silicon nitride (No. 159), α-Si3N4-type structure, in tension along [10-10], other stresses relaxed
functional: r²SCAN
remark: not checked against measurements
engineering strain at the peak of the tensile stress–strain curve: 17.5 %

VSi2 (P6222), C40 structure, in tension along [2-1-10], other stresses relaxed
functional: RPBE
remark: not checked against measurements
engineering strain at the peak of the tensile stress–strain curve: 17.5 %

germanium telluride (No. 160), polar rhombohedral structure, in tension along [2-1-13], other stresses relaxed
functional: r²SCAN
remark: not checked against measurements; the functionals may not fail in the same way
engineering strain at the peak of the tensile stress–strain curve: 11.2 %

niobium carbide (No. 225), in tension along [100], other stresses relaxed
functional: r²SCAN
remark: not checked against measurements; in r2SCAN an instability sets in before the peak
engineering strain at the peak of the tensile stress–strain curve: 15 %

ruthenium (No. 225), in tension along [221], other stresses relaxed
functional: GGA-PBEsol
remark: not checked against measurements; in r2SCAN an instability sets in before the peak
engineering strain at the peak of the tensile stress–strain curve: 15 %

zirconium disulfide (No. 164), 1T polytype, in tension along [0001], other stresses relaxed
functional: r²SCAN+rVV10
remark: not checked against measurements
engineering strain at the peak of the tensile stress–strain curve: 10 %

BaZrO3 (Pm-3m), cubic perovskite structure, in tension along [111], other stresses relaxed
functional: GGA-PBEsol
remark: not checked against measurements; in r2SCAN an instability sets in before the peak
engineering strain at the peak of the tensile stress–strain curve: 50 %

tantalum nitride (No. 187), WC-type structure, in tension along [2-1-13], other stresses relaxed
functional: GGA-PBEsol
remark: not checked against measurements; in r2SCAN an instability sets in before the peak
engineering strain at the peak of the tensile stress–strain curve: 17.5 %